{"formula": "4H-SiC", "case": "Zn_Si, on the 2b site with 4 C neighbours at a mean 1.89 Å", "xc": "DD-RSH-CAM", "remark": "a charge may not be stable", "highest stable charge [e]": 1, "lowest stable charge [e]": -2}
{"formula": "GaN:Zn (P6₃mc) with [Zn] = 9.2×10²⁰ cm⁻³ (2.08% of Ga sites)", "case": "periodic array of neutral dopants, at the undoped r2SCAN lattice, no spin-orbit coupling", "xc": "TASK on r²SCAN geometries", "remark": "the same calculation in HSE06 missed its lab check", "computed change in the band gap on doping (between the host-like band edges) [eV]": -0.061}